Simulation summary

| formula | space group | system | functional | remark | surface energy σ [J m⁻²] |
|---|---|---|---|---|---|
| trigonal Sr$_{6}$Pt$_{2}$Au(11$\bar{2}$0) slab | #162 | 14.8 Å film | DFT-HSE06 | doubtful: it includes the strain energy of another functional's geometry | 0.57 |
| tetragonal K$_{5}$HBr$_{4}$(001) slab | #139 | 16.0 Å film | DFT-PBEsol | - | 0.12 |